Calculated properties

formula	symmetry	system	theory	mean IS (vs. InSb) [mm/s]
Ca6Sb3O2	I4/mmm	121Sb Mössbauer spectrum	r²SCAN+rVV10	1.31
YSc4Sb5	Immm	121Sb Mössbauer spectrum	r²SCAN+rVV10	1.32